Calculated properties

Co1 Li1 O4 P1 [C2/c], neutral oxygen vacancy (3-fold site), 42-atom cell; r2SCAN+rVV10; net spin moment of the cell 18 μB; largest spin moment on one atom 2.652 μB
ordered Cd$_{0.6}$Zn$_{0.4}$S$_{0.4}$Te$_{0.6}$ [Cm], neutral hydrogen interstitial, calculated in a cell of 30 atoms; GGA-PBEsol (remark: doubtful: the moment doesn't fit the electron count, so bands are partly filled on this k-mesh); net spin moment of the cell 0.556 μB; largest spin moment on one atom 0.043 μB
GeInN$_3$Zn [P2$_1$], neutral missing zinc atom, calculated in a cell of 36 atoms; GGA-PBEsol; net spin moment of the cell 2 μB; largest spin moment on one atom 0.434 μB
Cl$_2$MgO$_8$ [P2$_1$/c], nitrogen replacing oxygen (site 4 of 4), 1 of 32 replaced; r2SCAN+rVV10; net spin moment of the cell 1 μB; largest spin moment on one atom 0.519 μB
scheelite-type O$_4$VY, scandium replacing vanadium, 1 of 4 replaced; r²SCAN; net spin moment of the cell 2 μB; largest spin moment on one atom 0.632 μB
Al$_5$CuNi$_6$ [Immm], iron replacing nickel (next to 6 Al, 2 Cu and 6 Ni), 16.7% Fe-doped; r²SCAN (remark: doubtful); net spin moment of the cell 1.832 μB; largest spin moment on one atom 1.889 μB
BeN$_2$OSr$_3$ [P4/mmm], gallium replacing beryllium, 1 of 4 replaced; r²SCAN; net spin moment of the cell 0.926 μB; largest spin moment on one atom 0.029 μB
F$_3$SeSr$_3$ [R-3], oxygen replacing fluorine, 1 of 12 replaced; r²SCAN; net spin moment of the cell 1 μB; largest spin moment on one atom 0.022 μB
CaF$_6$InV [P312], neutral fluorine interstitial, calculated in a cell of 27 atoms; r²SCAN; net spin moment of the cell 5 μB; largest spin moment on one atom 1.389 μB
LiCoSO4F [P-1], neutral H interstitial, 32-atom cell; GGA-PBEsol; net spin moment of the cell 11 μB; largest spin moment on one atom 2.434 μB
stannite CdCu$_2$Se$_4$Sn, vanadium replacing copper, 1 of 8 replaced; GGA-PBEsol (remark: doubtful: the moment doesn't fit the electron count, so bands are partly filled on this k-mesh); net spin moment of the cell 2.599 μB; largest spin moment on one atom 2.007 μB
CoFeSn$_4$ [I422], neutral missing tin atom, calculated in a cell of 24 atoms; HSE (remark: doubtful); net spin moment of the cell 16.78 μB
Cs2Al2P2O9 [P-1], neutral P vacancy, 45-atom cell; MS0; net spin moment of the cell 1 μB; largest spin moment on one atom 0.598 μB
SiAs2, neutral As vacancy (site 3 of 4) in a sheet, 48-atom cell; DFT-LDA; net spin moment of the cell 0.999 μB; largest spin moment on one atom 0.304 μB
Cs$_3$FO$_4$S [P-43m], selenium replacing fluorine, 1 of 4 replaced; GGA-PBEsol; net spin moment of the cell 1 μB
perovskite KVF3 [Pm-3m], neutral F vacancy, 40-atom cell; PBEsol+U (remark: not the ground state); net spin moment of the cell 25 μB; largest spin moment on one atom 2.466 μB
F$_4$PdSr [I4/mcm], potassium replacing strontium, 1 of 4 replaced; GGA-PBEsol; net spin moment of the cell 1 μB; largest spin moment on one atom 0.165 μB
MnWO4 [Cmcm], neutral H interstitial, 36-atom cell; GGA-PBEsol (remark: not the ground state); net spin moment of the cell 29 μB; largest spin moment on one atom 4.155 μB
ordered Mg$_{0.5}$Zn$_{0.5}$Se$_{0.5}$Te$_{0.5}$ [R3m], antimony replacing selenium, 1 of 7 replaced; WC; net spin moment of the cell 1 μB; largest spin moment on one atom 0.428 μB
MgCrGaS4 [Imma], As substituting for S (next to 1 Cr, 2 Ga and 1 Mg), 1 in 16; r²SCAN (remark: doubtful: the moment doesn't fit the electron count, so bands are partly filled on this k-mesh); net spin moment of the cell 11.67 μB; largest spin moment on one atom 2.896 μB
Ba2CN2Br2 [C2/m], Se substituting for Br, 1 in 8; r2SCAN+D3(BJ)-ATM; net spin moment of the cell 1 μB; largest spin moment on one atom 0.746 μB
ilmenite-type GeO$_3$Zn, silver replacing germanium, 1 of 8 replaced; r²SCAN; net spin moment of the cell 1 μB; largest spin moment on one atom 0.384 μB
wurtzite-stannite Cu$_2$S$_4$SnZn, bromine replacing sulfur (site 1 of 3), 1 of 16 replaced; r²SCAN; net spin moment of the cell 0.986 μB; largest spin moment on one atom 0.159 μB
Al$_3$AsP$_2$ [P3m1], germanium replacing arsenic, 1 of 4 replaced; revTPSS (remark: doubtful: the moment doesn't fit the electron count, so bands are partly filled on this k-mesh); net spin moment of the cell 0.556 μB; largest spin moment on one atom 0.133 μB
RbKAlF5 [Pmmm], neutral Al vacancy, 32-atom cell; r²SCAN; net spin moment of the cell 3 μB; largest spin moment on one atom 0.612 μB
Br$_3$Pu [Cmcm], cadmium replacing plutonium, 1 of 6 replaced; HSEsol; net spin moment of the cell 24 μB; largest spin moment on one atom 4.752 μB
AgCl$_6$CoRb$_2$ [Fm-3m], gold replacing cobalt, 1 of 4 replaced; r²SCAN (remark: doubtful: the moment doesn't fit the electron count, so bands are partly filled on this k-mesh); net spin moment of the cell 6.75 μB; largest spin moment on one atom 2.276 μB
L12 FeNi$_3$ [Pm-3m], magnesium replacing nickel, 1 of 24 replaced; GGA-PBEsol (remark: doubtful); net spin moment of the cell 37.37 μB
GaGeMn [P4/nmm], tin replacing gallium, 1 of 8 replaced; r2SCAN+rVV10 (remark: doubtful); net spin moment of the cell 25.61 μB
Mg$_6$O$_8$Si [Fm-3m], neutral missing magnesium atom, calculated in a cell of 60 atoms; r2SCAN+rVV10; net spin moment of the cell 2 μB; largest spin moment on one atom 0.227 μB
ilmenite CoMnO$_3$, neutral manganese interstitial, calculated in a cell of 40 atoms; r2SCAN+rVV10; net spin moment of the cell 5 μB; largest spin moment on one atom 3.476 μB
pyrochlore Ge$_2$In$_2$O$_7$, mercury replacing indium, 1 of 8 replaced; r²SCAN; net spin moment of the cell 1 μB; largest spin moment on one atom 0.122 μB